Computed values

With DFT-PBEsol, we obtain for hexagonal Cu3Ir (P63/mmc) a lowest optical-branch frequency at the BZ center (negative for an imaginary mode) of 59.98 1/cm, a ρab (phonon-limited, 300 K) of 16.69 μΩ-cm, a ρph(300 K) along c of 17.55 μΩ-cm, a λe-ph of 0.262 and an electron mean free path at 300 K of 5.880 nm.

With DFT-PBEsol, we obtain for orthorhombic Ga3In2P3S3 (Pmm2) a lowest optical-branch frequency at the BZ center (negative for an imaginary mode) of 23.75 1/cm.

Calculations on trigonal Co2ZrLaSi2 (P-3m1) (-1% biaxial strain in the (0001) plane) with DFT-PBEsol yield a lowest optical-branch frequency at the BZ center (negative for an imaginary mode) of 81.07 1/cm.

Calculations on monoclinic AlCsS2 (C2/c) (+2.4% uniaxial strain along [010]) with DFT-PBEsol yield a lowest optical-branch frequency at the BZ center (negative for an imaginary mode) of 36.60 1/cm, a ⟨ε∞⟩ of 3.583 and a directionally averaged long-wavelength refractive index of 1.893.